Computed values

- orthorhombic zirconium disilicide (ZrSi2) (space group Cmcm), point defect Rh_Zr: DFT-r2SCAN Bader charge on Rh -1.16 e, Rh site moment, m(Rh) 0 μ_B, V_rel -2.7 Å^3, nearest Rh–Si separation 2.35 Å
- cubic trimolybdenum silicide (Mo3Si) (space group Pm-3n), point defect Rh_i: DFT-r2SCAN Bader charge on Rh -1.24 e, Rh site moment, m(Rh) 0 μ_B, V_rel 23.5 Å^3, nearest Rh–Mo separation 2.30 Å, nearest Rh–Si separation 2.33 Å